Calculated properties

Cr3Si-type Nb3Pt, Pb_Nb, 1 of 24 replaced by r²SCAN+rVV10 -> substitution energy 1.15 eV
LaYCu4O8 (space group I-4) by PBEsol -> volume 11.3 Å³ per atom
4H-metallic silver (space group P6_3/mmc), Bi_Ag (site 1 of 2), 1 of 48 replaced by PBEsol -> substitution energy 0.40 eV
Al4Zr2C5 (space group R-3m), Mn substituting for Al (site 1 of 2), 1 in 12 by r2SCAN -> density of states within about 0.4 eV of the Fermi level 0.110 states/eV per atom, spin polarisation near the Fermi level 33.10 %, net spin moment of the cell 2.146 μB, largest spin moment on one atom 1.971 μB
Pd4Au3 (space group Immm), (010)-oriented surface, 9.9 Å thin film by r2SCAN -> mean distance to the nearest neighbour 2.804 Å, distance between the film's outermost nuclei 7.952 Å, shortest distance between two atoms 2.784 Å
RbVN2 (space group Fd-3m), As substituting for N, 1 in 16 by HSE06 (remark: doubtful: the cell's symmetry or starting geometry may have kept it from a lower structure) -> substitution energy 1.85 eV
LaY4Al2 (space group R-3m) by PET-OMat-S (machine-learned potential) -> formation energy -0.22 eV per atom
Mg2Cd2S3Se (space group Cm) by TASK -> computed smallest direct gap 3.516 eV
SrZn3Ga (space group I4mm), Al_Ga, 1 of 5 replaced by r²SCAN+D3(BJ) -> substitution energy 0.47 eV
In3Al3B2N8 (space group Cmm2) by HSE06 -> computed widest gap near the Fermi level 2.356 eV, computed gap between filled and empty levels 2.356 eV
Sr5Ge2Sb (space group Fmmm), Sb_Ge^0, relative to the pure elements, supercell of 32 atoms by r²SCAN+SOC (remark: doubtful: it includes the strain energy of another functional's geometry) -> formation energy -0.72 eV
Mg4PtSi2 (space group R-3m), (11-20)-oriented surface, 4.4 Å thin film by MVS -> work function 3.61 eV
Mg4RhAu2Ag (space group R-3m), Ca_Mg (next to 3 Ag, 4 Au, 6 Mg and 1 Rh), 1 of 16 replaced by PET-OMAD-S (machine-learned potential) -> substitution energy 0.31 eV
Zr5Ti3N8 (space group P4/mmm) by r2SCAN -> formation energy -1.89 eV per atom
YScIn2N4 (space group P4mm) by PET-MAD-S 1.6+D3(BJ) (machine-learned potential) -> formation energy -1.08 eV per atom
Mg3RhAl3Si2 (space group P31m), Si_Mg^0, calculated in a cell of 54 atoms by HSE06 -> density of states within about 0.4 eV of the Fermi level 0.288 states/eV per atom